NiPd5Si3 in Amm2, No. 38
functional: PBEsol
bulk elastic modulus: 198 GPa

MoNi4 in I4/m, (100) surface, 5.7 Å film
functional: PBEsol
work function: 4.94 eV

BeH2 (110) surface in I-42d, No. 122, 11.1 Å thick layer
functional: PBEsol
computed VBM–CBM gap: 3.51 eV

Se2TaTe2Zr in P-3m1, No. 164, point defect Nb_{Ta}, doped with 25% niobium
functional: LDA (VWN)
density of states within about 0.4 eV of the Fermi energy: 0.416 states/eV per atom

FeIr2Pt (100) surface in I-4m2, No. 119, 5.7 Å thick layer
functional: HISS
remark: doubtful: it includes the strain energy of another functional's geometry
E_surf: 2.69 J m-2

BeGeN2, slab model of the (110) surface, film thickness ~7 Å, plane indexed on the ordered lattice
functional: PBEsol
E_vac − E_CBM: 4.14 eV

C4Nb2TaV in R-3m, No. 166, point defect N_{C} (next to 3 Nb and 3 Ta), 1/16 substitution
functional: r2SCAN
energy of substitution: -0.96 eV

TiMnGaC in P63mc, neutral Ga interstitial, 32-atom cell
functional: PBEsol
remark: doubtful: the result may have an error that comes from the set-up or the analysis
maximum atomic displacement in the host lattice: 1.637 Å